Calculated properties

monoclinic HfO2(-111) hydroxylated to 2.3 bridged and 2.3 terminal OH groups/nm², Xe atom (bonded to Hf of the surface) of reacted XeF2 (split into Xe (on Hf) and 2 × F (on Hf)), coverage 0.76 per nm² / r2SCAN+rVV10 (remark: other products may be lower) / d(Xe–Hf_surf) 3.50 Å / height above the topmost non-hydrogen atom of the adsorbate-free surface 1.5 Å